self-trapped holes (a peroxide at charge +2) in amorphous InGaZnO4 of low density (5.53 g/cm³) (Fermi level at the conduction band minimum, against the perfect film) was studied in DD-PBE0 (remark: a learned potential made the glass; not checked against measurements, and a related check on crystals missed), where its standard deviation over sites of the formation energy at the VBM, charge +2 equals 0.47 eV.
self-trapped holes (a peroxide at charge +2) in amorphous Ga-Zn oxide (Ga:Zn = 1:5) (Fermi level at the conduction band minimum, against the perfect film) was studied in DD-PBE0 (remark: a learned potential made the glass; not checked against measurements, and a related check on crystals missed), where its standard deviation over sites of the formation energy at the VBM, charge +2 equals 0.42 eV.